Calculated properties

Within HSE06 ΔSCF on r2SCAN+rVV10 geometries, a Cl atom (bonded to Hf of the surface; accepting an H bond from N) of reacted Cl2 (split into Cl (on Hf) and Cl (on N)) on aminated m-HfO2(001) with 3.8 bridging NH2/nm² and 3.8 bridging OH/nm² (surface coverage 0.95 nm⁻²) (remark: not checked against measurements; the surface is metastable, as it has a lower form; other products may be lower) is found to have a core-level Cl 2p3/2 binding-energy shift (relative to Cl bonded to Cl in gaseous Cl2) of -5.73 eV.

A C atom (in C2H6Si; bonded to 3 H and Si; one of 2 alike) of the adsorbed product of the step SiMe3* → SiMe2* + Me* (earlier: SiMe3(NMe2) dissociates at its bond to NMe2) on clean Rh(111) surface (surface coverage 1.01 nm⁻²) was studied in r2SCAN+rVV10 (remark: the product may have lower forms), where its bond length C-H equals 1.09 Å, its bond length C-Si equals 1.89 Å and its height above the adsorbate-free surface's top heavy atom equals 3.3 Å.

Within r2SCAN molecular dynamics, the recoil ejection of MoO4 from the surface of monolayer of MoS2, then modified (S replaced by 2 O: 11.5 per nm²) (kick along the outward normal to the group MoO4 as a whole with ligands that it shared with its neighbours, which has 2 Mo-O and 3 O-Mo bonds to the surface and whose Mo lies 1.85 Å below the highest atom, 1.40 nm² cell at 0 K, one trajectory after a recoil of 24.06 eV, the departing fragment being the kicked atoms with any ligands that hung on them, less any that have broken away) is found to have a rise of the departing fragment (at 85.38 fs) of 3.53 Å, a rise of the departing fragment (at 101.88 fs) of 4.04 Å, a rise of the departing fragment (at 118.45 fs) of 4.50 Å, a rise of the departing fragment (at 141.22 fs) of 5.03 Å, a rise of the departing fragment (at 164.05 fs) of 5.52 Å and a rise of the departing fragment (at 173.51 fs) of 6.14 Å.

Within PBEsol molecular dynamics, one impact of a neutral 25 eV O atom on clean W(110) surface (normal incidence, impact line 0.87 Å from a top W atom and 0.84 Å from another W atom 2.1 Å below the top, slab at 0 K) (remark: not checked against measurements; one trajectory, not a mean) is found to have a greatest depth of the O (below the host's highest atom, negative above it) of -0.49 Å and a greatest recoil energy of any of the slab's atoms of 3.46 eV.

Within rev-vdW-DF2, SiBr3Cl adsorbed on the (010) surface of ScSi with mixed Sc/Si termination (lattice parameters c < a < b) is found to have a zero-point energy change on adsorption of -0.03 eV, a net Bader charge on the adsorbate of -1.60 e, a work function change on adsorption (one adsorbate per 1.16 nm²) of 1.37 eV and a highest harmonic wavenumber of the adsorbate of 356 cm-1.

Within r2SCAN+rVV10, the etch step (*C)2(*CH)CH + HF(g) → (*C)2(*CH)CF + H2(g) (HF replacing H) on diamond(100)-(2×1):H, one H per dimer carbon atom (1.01 nm² surface cell) (remark: its k-points omit Γ, so the gap may be too wide) is found to have a highest occupied level of the slab (before the step, relative to vacuum) of -4.66 eV, a lowest unoccupied level of the slab (before the step, relative to vacuum) of -0.30 eV and a highest occupied level of the slab (after the step, with any gaseous product gone, relative to vacuum) of -4.96 eV.

Within DFT (PBEsol), a kink in the [1-11]-directed step bounding the (110) terrace of RuAl (ruthenium aluminide) [#221] (unreconstructed vicinal (6 5 -2) surface, kink spacing 8.6 Å, terrace width 8.0 Å, kink with 0.5 extra Al atoms relative to bulk and terraces, Ru atom with 8 neighbours within 3.09 Å) is found to have an outward displacement from the bulk site (normal to the vicinal surface) of -0.17 Å, a mean change in its bond lengths from the bulk of -2.3 % and a centre of its occupied d states (relative to the Fermi level) of -1.79 eV.

H/NbSi2(10-12) (adatom, Si-terminated surface, preadsorbed Cl at 9.1 nm⁻²) (surface cell area 1.53 nm²) was studied in optB88-vdW//rev-vdW-DF2 (remark: the same calculation in rev-vdW-DF2 missed its lab check on clean surfaces; the surface itself rearranges; the layer rearranges into a lower form than its reference; the layer has a lower arrangement that the search missed; the search may have missed a lower arrangement of the layer; may include a further rebuilding of the surface), where its formation energy (against H2(g)) equals -0.17 eV and its change in adsorption energy from the clean surface (positive if weaker) equals 0.25 eV.